Simulation summary

* orthorhombic titanium disilicide (Cmcm), germanium at the silicon position, the 4c Si site whose nearest neighbor is Si at 2.38 Å: DFT-r2SCAN (remark: not checked against measurements) formation energy above that of the most favorable Ge site, at the Ti-rich extreme where the formation energy of a native defect falls to zero 0.00 eV, formation energy above that of the most favorable Ge site, at the Si-rich extreme where the formation energy of a native defect falls to zero 0.00 eV, formation energy above that of the most favorable Ge site, for chemical potentials at the middle of their allowed range 0.00 eV
* cubic cobalt disilicide (Fm-3m), germanium at the cobalt position: RPBE (remark: not checked against measurements) formation energy above that of the most favorable Ge site, at the Co-rich extreme where the formation energy of a native defect falls to zero 1.21 eV, formation energy above that of the most favorable Ge site, at the Si-rich extreme where the formation energy of a native defect falls to zero 0.00 eV, formation energy above that of the most favorable Ge site, for chemical potentials at the middle of their allowed range 0.54 eV